{"compound": "cubic FrCsTiCl6", "space_group": "F-43m", "method": "HSE06", "remark": "doubtful: it includes the strain energy of another functional's geometry", "Fr2TiCl6–Cs2TiCl6 mixing energy (Fm-3m endmembers as reference) [meV per atom]": 0.506}